According to HSE, monoclinic ordered Cd0.5Zn0.375Hg0.125Se0.5Te0.5 (space group #8) (remark: doubtful: it includes the strain energy of another functional's geometry) has an energy relative to the composition-weighted average of CdZnSeTe and CdHgSeTe in their R3m forms of -3.358 meV atom⁻¹.
According to r²SCAN, Cd4ZnHg3Se4Te4 (space group Cm) (remark: doubtful: it includes the strain energy of another functional's geometry) has an energy relative to the composition-weighted average of CdZnSeTe and CdHgSeTe in their R3m forms of -3.091 meV atom⁻¹.